In-Ga-Zn oxide (amorphous, 2:2:1 metal atomic ratio), O atom (of a hydroxyl; neighbours Zn at 2.05 Å (which has 4 O), In at 2.21 Å (5 O), Zn at 2.21 Å (5 O); H at 0.986 Å; 0.99 Å from the defect) at interstitial H (charge -1; as a hydroxyl; nearest metals Zn at 2.5 Å, In at 2.7 Å, In at 2.8 Å, Ga at 2.9 Å and Zn at 2.9 Å) by LAK on r2SCAN geometries (remark: such values missed their lab check; a learned potential made the glass; it may ionize in a larger cell; metals trap two of the electrons, and in HSE06 such forms are almost never as stable as charge +1; includes a lasting rearrangement of the glass) => quadrupole coupling C_Q of ¹⁷O -5.67 MHz, field-gradient asymmetry η 0.62
amorphous In-Ga-O with In:Ga = 1:1, O atom (bonded to 1 In and 2 Ga; 2.51 Å from the defect) (the higher in coupling of 2 such) at interstitial H (charge -1; as H on metal; nearest metals Ga at 1.6 Å, In at 1.9 Å, Ga at 2.7 Å, In at 2.9 Å and Ga at 3.0 Å) by LAK on r2SCAN geometries (remark: such values missed their lab check; a learned potential made the glass; usually not the lowest form at this charge) => quadrupole coupling C_Q of ¹⁷O 4.98 MHz
amorphous In-Ga-Zn oxide (In:Ga:Zn = 10:1:1), O atom (bonded to 3 In; 3.28 Å from the defect) at an O vacancy (charge 0; the missing O was bonded to 2 In and 1 Zn; nearest metals In at 1.7 Å, In at 1.9 Å, Zn at 2.1 Å, In at 3.4 Å and In at 3.5 Å) by r²SCAN (remark: such values missed their lab check; a learned potential made the glass; it may ionize in a larger cell) => quadrupole coupling C_Q of ¹⁷O 3.97 MHz, field-gradient asymmetry η 0.63
In-Ga-Zn oxide (amorphous, 2:3:1 metal atomic ratio), O atom (bonded to 1 In, 1 Ga and 2 Zn; 3.56 Å from the defect) at interstitial H (charge +1; as a hydroxyl; nearest metals Ga at 2.4 Å, Zn at 2.8 Å, In at 2.8 Å, In at 3.4 Å and In at 3.5 Å) by HSE06 on r2SCAN geometries (remark: such values missed their lab check; a learned potential made the glass) => quadrupole coupling C_Q of ¹⁷O -4.48 MHz